Computed values

NiPS3 (C2/m), sheet, 2 layers by PBE+D3(BJ) (remark: not the ground state; doubtful: the smearing may have much effect on the result) -> net magnetization 0.4 μB per atom
(1 1 0) Al1 N1 surface (#216), 10.8 Å thick by PBE (remark: doubtful: it includes the strain energy of another functional's geometry) -> surface energy σ 2.3 J m⁻²
Hf1 Si4 Ti1 (#38), Ta_Hf defect, substituted fraction x = 1/9 by PBE -> electronic DOS in a window of about ±0.4 eV centered on the Fermi energy 0.295 states/eV per atom
Ba2AlSbO6 (P4/mmm), neutral O vacancy (next to 1 Al and 1 Sb), 30-atom cell, from the pure elements by PBE -> ΔEf 2.5 eV